Computed values

| Compound | Space group | System | Method | Remark | Result |
|---|---|---|---|---|---|
| CuSbS2 (copper antimony disulfide) | C2/c, #15 | (110) surface plane, 9.8 Å thick layer | PBEsol | doubtful: the cells may differ in a second way, such as a distortion that only some of them made, so their differences needn't come from the stated change | surface energy 0.05 J m⁻² |
| NiAg2Cu4 | R3m | (11-20) surface, 5.3 Å film | HSE06 | - | magnetization M 0.14 μB per atom |
| Sr2Zn6In | P-3m1, #164 | - | r²SCAN | - | density of states within about 0.4 eV of the Fermi energy 0.413 states/eV per atom |
| Sn5S6Se4 | P3m1 | neutral S vacancy (site 2 of 6), 45-atom cell, from the pure elements | r²SCAN | doubtful: it includes the strain energy of another functional's geometry | ΔE_f 1.52 eV |
| CaMg5P4 (11-20) | P-3m1, #164 | 8.4 Å thick layer | HSE12s | - | ionisation energy 4.75 eV |
| AgAu3Sb | C2/c, #15 | - | vdW-DF-cx | - | formation energy from the elements 0.05 eV per atom |
| HfGeO4 (hafnium germanate) | I41/amd, #141 | H_i⁰, 36 atoms per supercell, pure elements as reference | HSE06 | - | ΔE_f 2.32 eV |
| Ti3CrC4 | R-3m, #166 | Ta_Ti (site 2 of 2), sublattice concentration 1/12 | r²SCAN | doubtful | substitution energy E_sub 0.15 eV |